First-principles data

r2SCAN meta-GGA run on amorphous In-Ga-Zn oxide (In:Ga:Zn = 2:1:3), 13 O atoms (those within 4 Å of the defect) at an O vacancy holding one H (charge +1; as H on metal; the missing O was bonded to 1 In, 1 Ga and 2 Zn; nearest metals Zn at 1.8 Å, Zn at 1.9 Å, In at 2.2 Å, Ga at 2.3 Å and Zn at 3.4 Å) (remark: not checked against measurements; a learned potential made the glass; without the cell's charged background, about 0.2 eV higher per unit of positive charge) finished: mean initial-state O 1s binding-energy shift (relative to the same atoms without the defect) = 0.24 eV